{"formula": "InGa3N2Sb2", "sg": "C2", "xc": "r²SCAN", "lattice parameter a [Å]": 11.63, "lattice parameter b [Å]": 5.392, "c-axis length [Å]": 5.538, "lattice angle β of the conventional cell [°]": 116.3}
{"formula": "ordered As2S1.5Te1.5", "case": "Se substituting for Te (SeTe) (6-fold site) in a sheet, 1 out of 6", "xc": "PBEsol+D3(BJ)", "calculated largest energy gap near the Fermi level [eV]": 0.936, "calculated HOMO-LUMO gap [eV]": 0.936}
{"formula": "NbVB(100) slab", "sg": "I4/mmm", "case": "4.9 Å thick layer", "xc": "GGA-PBEsol", "calculated energy gap [eV]": 0.00}
{"formula": "La7Pt2Te2", "sg": "Imm2", "case": "K substituting for La (3-fold site), 1 in 21", "xc": "vdW-DF3-opt2", "electronic density of states near the Fermi level (within about 0.4 eV) [states/eV per atom]": 1.054}
{"formula": "BaIrPtGa2(100) slab", "sg": "P4/nmm", "case": "4.4 Å thick layer", "xc": "HSE", "electronic density of states near the Fermi level (within about 0.2 eV) [states/eV per atom]": 0.453}
{"formula": "ScTi2Ga4(101) slab", "sg": "I4/mmm", "case": "12.5 Å thick layer", "xc": "r²SCAN", "electronic density of states near the Fermi level (within about 0.2 eV) [states/eV per atom]": 0.856}
{"formula": "BaAuSn(11-20) slab", "sg": "P63/mmc", "case": "9.4 Å thick layer", "xc": "MS-PBEl", "electronic density of states near the Fermi level (within about 0.2 eV) [states/eV per atom]": 1.087}
{"formula": "BaMgIn3", "case": "(100) surface slab, thickness t ≈ 7 Å", "xc": "DFT-LDA", "work function Φ [eV]": 3.35}
{"formula": "CaLu2O4", "sg": "Fd-3m", "case": "neutral Lu vacancy defect (VLu), vs. pure elements, 28 atoms/cell", "xc": "MACE-MPA-0 (machine-learned potential)", "formation enthalpy [eV]": 12.69}
{"formula": "MnAl5", "sg": "P6322", "case": "neutral Mn vacancy, 36-atom cell", "xc": "GGA-PBEsol", "electronic density of states near the Fermi level (within about 0.4 eV) [states/eV per atom]": 0.421, "total spin moment per cell [μB]": 0.002, "largest local magnetic moment (spin contribution) [μB]": 0.002}
{"formula": "silver lanthanum double molybdate", "sg": "I-4", "xc": "GGA-PBEsol", "Hill shear modulus [GPa]": 24.43, "Young's modulus (Voigt–Reuss–Hill average) [GPa]": 66.58, "C11 [GPa]": 124.8, "C12 [GPa]": 71.65}
{"formula": "Nb8FeS9", "sg": "R3m", "case": "closely spaced dopants", "xc": "r²SCAN", "lattice parameter a [Å]": 9.892, "c-axis length [Å]": 19.80, "shortest Fe···Fe pair distance d_min [Å]": 3.238}
{"formula": "SrNiGe3", "sg": "I4mm", "xc": "r²SCAN", "electronic density of states near the Fermi level (within about 0.4 eV) [states/eV per atom]": 0.324}
{"formula": "La3TlC", "sg": "Pm-3m", "case": "neutral C vacancy, 35-atom cell", "xc": "HSEsol", "electronic density of states near the Fermi level (within about 0.4 eV) [states/eV per atom]": 0.495}
{"formula": "InAl3As2Sb2", "sg": "P-4m2", "case": "neutral As vacancy, 32-atom cell, from the pure elements", "xc": "r2SCAN+SOC", "remark": "doubtful: it includes the strain energy of another functional's geometry", "formation enthalpy [eV]": 3.53}
{"formula": "Ba2ZnIn", "sg": "Fm-3m", "xc": "PBEsol+D3(BJ)", "electronic density of states near the Fermi level (within about 0.2 eV) [states/eV per atom]": 0.773, "Fermi velocity averaged over the Fermi surface [10⁵ m/s]": 4.679}